Computed values

MACE-MPA-0 (machine-learned potential) gives CoCu8 (I4/mmm) a VRH shear modulus G of 50.75 GPa, an isotropic Young's modulus in the Voigt–Reuss–Hill (VRH) scheme of 135.2 GPa, a C11 of 221.3 GPa, a C12 of 60.79 GPa, a C13 of 119.6 GPa and a C33 of 164.3 GPa. r2SCAN meta-GGA predicts that neutral V_Ir in IrCuAl6 (P4/mmm) (32-atom cell) has a mean outward displacement of first-shell atoms from the defect site of 0.011 angstrom and a greatest distance moved by any host atom of 0.303 angstrom. DFT (PBEsol) predicts that Mn2FeNi(100) surface (I-4m2) (5.2 Å film) (remark: doubtful) has a workfunction of 4.6 eV. vdW-DF-cx predicts that a neutral Ga-on-Al antisite (13-fold site) in RuGa2Al6 (P31m) (27-atom cell, from the pure elements) (remark: doubtful: it includes the strain energy of another functional's geometry) has a formation enthalpy of 0.1 eV. HSE12 predicts that the (10-10) surface of Mg3N2 (P63/mmc) (12.0 Å film) has a calculated lowest direct band-gap energy E_dir of 1.574 eV. In experiments on bulk Mg3N2 (anti-bixbyite, Ia-3), the band gap is 2.8 eV. HSEsol gives Mg2Au4AgAl(11-20) surface (R-3m) (11.4 Å film) a calculated energy band gap of 0.0 eV. AM05 gives neutral Zn_i in CdZnTe2 (P3m1) (36-atom cell, from the pure elements) (remark: doubtful: it includes the strain energy of another functional's geometry) a formation enthalpy of 1.5 eV. DFT (PBEsol) gives Na2AgAuPb2Se4 (P-1) a volume of 27 Å3/atom. MS0 predicts that Cs3NbPo4 (I-43m) has a volume of 52 Å3/atom. DFT (PBEsol) gives FePdAl2(110) surface (P4/mmm) (8.3 Å film) a mean NN distance of 2.490 angstrom, a slab thickness d between the centres of the outermost atoms of 6.353 angstrom and a minimum interatomic distance of 2.429 angstrom. HSE06 hybrid DFT gives Ir2I5Br (Cm) (remark: doubtful: it includes the strain energy of another functional's geometry) an excess enthalpy over a mechanical mixture of C2/m IrI3 and C2/m IrBr3 of 4.016 meV/atom. PET-OMAD-S (machine-learned potential) gives MgZnPt3Si (R3m) a VRH shear modulus G of 55.29 GPa, an isotropic Young's modulus in the Voigt–Reuss–Hill (VRH) scheme of 149.4 GPa, an excess enthalpy over a mechanical mixture of R-3m Mg2Pt3Si and R-3m Zn2Pt3Si of -15.84 meV/atom and a Poisson's ratio (Voigt–Reuss–Hill average) of 0.351.